Calculated properties

| Crystal | System | Method | Remark | Layer 1 contribution to the CBM (layers counted from the bottom) [%] | Layer 2 contribution to the CBM (layers counted from the bottom) [%] | Layer 3 contribution to the CBM (layers counted from the bottom) [%] | Layer 4 contribution to the CBM (layers counted from the bottom) [%] |
|---|---|---|---|---|---|---|---|
| a 4-layer stack of GaS in AbbA BccB CaaC BccB stacking | sites lettered from the bottom, anions in capitals | r²SCAN+rVV10 | not checked against measurements | 16 | 39 | 40 | 5 |